First-principles data

harmonic transition-state theory on r2SCAN+rVV10//rev-vdW-DF2 predicts that Ni(CH2CHCH2)2* dissociation to Ni(CH2CHCH2)(CH2CHCH)* and H* on the Al/Ni-terminated NiAl(110) surface at a preadsorbed CH3 coverage of 6.4 nm⁻² (surface cell area 0.94 nm²) (remark: the same calculation in rev-vdW-DF2 missed its lab check on clean surfaces' barriers; the barrier may be far too high, as the path may not begin at the reactant's lowest pose; may be too fast, as any rise to the separated fragments isn't counted) has a base-10 logarithm of the forward reaction rate constant in s⁻¹ at 200 °C of 0.9, a base-10 logarithm of the forward reaction rate constant in s⁻¹ at 300 °C of 2.8, a base-10 logarithm of the forward reaction rate constant in s⁻¹ at 400 °C of 4.1 and a decadic logarithm of the reactive sticking coefficient at 300 °C in the absence of blocking by the layer of -8.6.
B2GP-PLYP-D3(BJ)//ωB97X-D3(BJ) predicts that the gas-phase ion-pair formation e⁻ + Mo(NCMe)2 → Mo(NCMe)⁻ + MeCN⁺ + e⁻ (NCMe: acetonitrile) (remark: not checked against measurements; a ground state's spin is unsure) has a thermochemical threshold at 0 K of 13.42 eV.
HSE06 predicts that a complex of a substitutional platinum atom and interstitial oxygen in diamond cubic Si [Fd-3m] (μ_tot(q = 0) = 0 μB, μ_tot(q = -1) = 1 μB) (remark: such values missed their lab check) has an emission bandwidth at 0 K for hole capture by a center of charge -1 of 0.12 eV.
r2SCAN gives a complex of a phosphorus-on-indium antisite defect and a phosphorus-on-indium antisite defect in cubic InP [F-43m] (lowest-energy configuration for each charge state) a minimum principal component of the elastic dipole tensor for q = 0 (positive = expansive) of -19.6 eV, a P2 (q = 0), elastic dipole tensor eigenvalue with P1 ≤ P2 ≤ P3 (positive for expansion) of -10.6 eV and a maximum eigenvalue of the elastic dipole tensor Pij for q = 0 (positive = expansive) of -0.9 eV.
RPBE//r2SCAN+rVV10 gives the reaction PH3(g) → PH2* + H* (dissociative adsorption; PH2 goes to the Si atom and H to the Ge atom) at the two atoms of one dimer (bare Si and bare Ge) on clean (2×1)-reconstructed Si0.5Ge0.5(001) under −2.0% epitaxial strain, matched to Si (2.36 nm² surface cell) (remark: not checked against measurements; one random arrangement of the alloy) a binding energy before reaction (negative if bound) of -0.64 eV and a reaction energy with the separated reactants as the zero of energy, to the product of -1.11 eV.
rev-vdW-DF2//r2SCAN+rVV10 predicts that the reaction Zn* + 2 F* + 2 CH3OH(g) → Zn(OCH3)2(g) + 2 HF(g) at the added Zn atom (originally bonded to 5 F) on (110) ZnF2 with one additional ZnF2 unit (1.65 nm² surface cell) (remark: r2SCAN+rVV10 missed its lab check on which materials etch) has an overall reaction energy per atom removed of 2.50 eV.
r2SCAN+rVV10 gives the reaction Si-O + HBr → Si-Br + H-O of one molecule with one Si-O bond in SiO2 glass of ordinary density modelled by the bond-switching method (after reaction at a typical 1.61 Å bond between the Si under attack (4 O neighbors) and the leaving O (2 Si neighbors, bond angle 146°)) (remark: the glass is a bond-switching model; the attacked bond doesn't fully break) a Bader charge on the attacked Si atom of 3.15 e, a Bader charge on the leaving O atom of -1.45 e, a QTAIM charge of the molecule's Br atom of -0.66 e and a q_Bader(transferred H) of 0.64 e.
PBEsol ΔSCF on r2SCAN+rVV10 geometries predicts that a surface Hf atom (bonded to 6 O, and to O of the adsorbate; 1.5 Å below the adsorbate-free surface's top heavy atom; one of 2 alike) beside intact adsorbed Ti(OiPr)4 on hydroxylated monoclinic HfO2(-111) surface (2.3 terminal OH/nm², 2.3 bridging OH/nm²) (at a coverage of 0.57/nm²) (remark: its lab check passed, but had no case like this; its calibration, in a metal, may not carry over; less sure for a transition metal in a compound) has a Hf 4f7/2 BE (vs. E_vac of the adsorbate-free surface, one-point calibration to experiment) of 20.94 eV.
r2SCAN with HSE06 band edges predicts that Sc on In's site in InAl7N8 [Cm] (an ordered alloy, with chemical potentials relative to the elements of -4.17 eV for Sc and 0 eV for In) (remark: not checked against measurements) has an E_form at the VBM (q = 0) of 0.65 eV and a defect formation energy at mid-gap of 0.65 eV.
r2SCAN+rVV10 gives dangling bond on a silicon atom with two Si and one O nearest neighbors, in the vicinity of the HfO2/Si(001) interface (0.4 Å into the Si from interface 1, the upper (001) face of Si against HfO2, total charge 0, reaction: Si• + HCl → Si-Cl + H) (remark: one path at one site in one model; the released atom ends up bonded, not free; a doubtful saddle; no saddle lies above both ends; more than one step, with one saddle converged; r2SCAN's zero-point terms may not suit the hybrids; not checked against measurements) a ΔETS vs. DB⁰ + HCl(g) of 0.67 eV.
LAK on r2SCAN geometries gives an O atom (bonded to 1 In and 3 Zn; to 1 In and 2 Zn without the defect; 2.98 Å from the defect) at an O vacancy (charge 0; the missing O was bonded to 2 In and 2 Zn; nearest metals In at 1.7 Å, Zn at 1.9 Å, Zn at 2.1 Å, In at 2.9 Å and Zn at 3.2 Å) in amorphous In-Zn-O with In:Zn = 1:5 (remark: such values missed their lab check; a learned potential made the glass; it may ionize in a larger cell; the sign means little, as η is near 1) a C_Q(¹⁷O) of -1.25 MHz.
DD-PBE0 on HSE06 geometries gives a complex of a silver-on-zinc substitution and a sodium-on-zinc substitution in B4 ZnO (charge 0, spin 1, about Cs symmetry, nucleus: Zn with 4 O at 1.95 to 1.96 Å, 3.35 Å from the atom with the most spin, mean of 2 alike) (remark: the sign means little, as η is near 1) a quadrupole coupling constant of ⁶⁷Zn of 6.42 MHz.
r2SCAN+rVV10//rev-vdW-DF2 predicts that the reaction SiHCl3* → SiCl3* + H* on Ru/Si-terminated CsCl-type RuSi(110) precovered with 12.3 O per nm² (0.97 nm² cell) (remark: the same calculation in rev-vdW-DF2 missed its lab check on clean surfaces' barriers; the surface itself rearranges; the layer rearranges into a lower form than its reference; the layer has a lower arrangement that the search missed; the barrier may be too high, as the path starts above the reactants' lowest state; counts from the reactant's rearranged layer; the top may be too high, as its layer is in a higher form than the reactant's; the search may have missed a lower arrangement of the layer; may include a further rebuilding of the surface) has an intrinsic activation energy of the surface step, from the adsorbed reactant of 1.56 eV.
HSE06-D3(BJ)//r2SCAN+rVV10 predicts that the reaction N-SiH2(NH2)* + NH3 → N-SiH(NH2)2* + H2 (co-reactant's ligand exchange; following N-H* + SiH2(NEt2)2 → N-SiH2(NEt2)* + HNEt2 and then N-SiH2(NEt2)* + NH3 → N-SiH2(NH2)* + HNEt2; the grafted Si is bonded to one NH of the surface) on β-Si3N4(0001) with 6.0 NH2 and 6.0 NH per nm² (1.50 nm² cell) (remark: not checked against measurements) has an initial-state adsorption energy ΔE_ads (negative if energetically favourable) of -0.41 eV, a reaction energy from separated reactants to separated products of -0.43 eV, an energy of the separated products relative to the separated reactants for the best site identified of -0.51 eV, a net energy change for adsorption plus surface reaction, starting from separated reactants and excluding product desorption of -0.51 eV and a volatile by-product desorption energy of 0.08 eV.
rev-vdW-DF2 predicts that C diffusion along the coincidence interface of Rh(111) with two sheets of graphene (13:16 surface unit cell match, twist angle 13.9°, graphene strain -1.6% and -1.6%) (remark: the same calculation in r2SCAN missed its lab check; an idealized interface) has a migration activation energy Em of the C interstitial along [-101] of 0.82 eV and a migration activation energy Em of the C interstitial along [1-21] of 0.82 eV.
LAK on r2SCAN geometries predicts that Cl-substituted ZnSe (F-43m, Se-site dopant fraction 6.25%, dopant concentration 1.4×10²¹ cm⁻³) (non-SOC calculation, ordered array of neutral impurities, host at its undoped r2SCAN lattice constants) (remark: the same calculation in HSE06 missed its lab check) has a calculated Eg(charged) − Eg(neutral) for the undoped host with as many extra electrons in jellium of -0.012 eV.